Formula & Symmetry & System & Theory & Remark & Calculated band-gap energy [eV] & observed \\
\hline
SiSn & P63mc & at 1 GPa & PBE0@PBE & - & 1.41 & - \\
LaNiGe & I41md & - & SCAN+rVV10 & - & 0.00 & - \\
Ga1 Pt2 Sb1 Zr2 & I$\bar{4}$2d, No. 122 & external pressure of 2 GPa & SCAN0 & - & 2.28 & - \\
Ca1 H6 Lu1 Na1 & P$\bar{6}$, No. 174 & under biaxial strain of -1.5% in the (0001) plane & r²SCAN & - & 3.58 & - \\
Hg2 Li1 S2 Se2 Tl1 & C2, No. 5 & - & GAM & - & 0.33 & - \\
Hf1 O8 Si1 Sn2 & I$\bar{4}$m2, No. 119 & - & RS-DDH & - & 4.88 & - \\
Ba1 F6 Sr1 Zn1 & Imm2, No. 44 & - & HSE & - & 7.02 & - \\
As1 Ga3 In1 P3 & R3m, No. 160 & under biaxial strain of -1.5% in the (0001) plane & evGW@r2SCAN & - & 1.42 & - \\
Ag1 Rb1 Se1 & P4/nmm, No. 129 & in the RbNaSe lattice & LDA & - & 0.27 & - \\
stannite Cu2ZnSiTe4 & I-42m & - & optB88-vdW & - & 0.00 & band gap = 1.47 eV (stannite, 300 K, direct) \\
Hf2TiGeO8 & C222 & on the lattice of Hf2SnGeO8 & evGW0@PBEsol & - & 5.37 & - \\
TiSi2C3 & P3m1 & -1% uniaxial strain along [0001] & TM & - & 1.22 & - \\
Ag2 Ca1 O4 & I4$_1$/a, No. 88 & - & HSE & - & 2.48 & - \\
Au5 Pt3 & R$\bar{3}$m, No. 166 & - & r²SCAN & - & 0.00 & - \\
Hf1 S4 Se1 & P$\bar{1}$, No. 2 & - & HSE06+D3(BJ) & - & 1.52 & - \\
In1 Mg4 Pd2 Sr1 & Immm, No. 71 & - & GGA-PBEsol & - & 0.00 & - \\
Ga1 I1 Te1 & P$\bar{1}$, No. 2 & - & optB86b-vdW & - & 0.68 & - \\
zirconium monosulfide (ZrS) & P4/nmm, No. 129 & under biaxial strain of -1% in the (001) plane & HSE03 & - & 0.00 & unstrained ZrS (NaCl type, Fm-3m): band gap = 0 eV (a metal, no gap) \\
Ti3InGa2 & P4/mmm & - & LDA & - & 0.00 & - \\
Ge1 Ru5 & P$\bar{3}$m1, No. 164 & in the Fe$_5$Ge lattice & LDA & - & 0.00 & - \\
P2 Sc3 Se1 & Immm, No. 71 & in the Sc$_3$As$_2$Se lattice & HSE & - & 0.00 & - \\
Sr2InO3F & P4/nmm & - & HISS & - & 4.44 & - \\
Cl6 Cr1 Mg1 & R$\bar{3}$, No. 148 & - & HSEsol & doubtful & 0.31 & - \\
Pb2Fe2OS2F2 & I4/mmm & - & HISS & doubtful & 2.48 & - \\
Ba1 Pb3 S6 Sr2 & C2/m, No. 12 & in the BaCa$_2$Pb$_3$S$_6$ lattice & HSE & - & 2.45 & - \\
Cd2 Hg1 O3 & R$\bar{3}$m, No. 166 & - & r²SCAN & - & 0.43 & - \\
Cu2 Ge1 Ni2 & P$\bar{3}$m1, No. 164 & - & GGA-PBEsol & - & 0.00 & - \\
Mg2 Ra1 Se3 & Immm, No. 71 & - & revM06 & - & 4.09 & - \\
Sc4Ge2Br3Cl & Cm & on the lattice of Y4Ge2Br3Cl & rev-vdW-DF2 & - & 0.27 & - \\
Cs2TlCl3 & Immm & +1.5% biaxial strain in the (001) plane, other dimensions held & HSE & - & 5.01 & - \\
Cd1 Pb2 Se2 Te1 & P3m1, No. 156 & - & CAM-B3LYP & - & 2.98 & - \\
Ag1 I4 In1 Rb2 & P2/m, No. 10 & - & HSE & - & 2.99 & - \\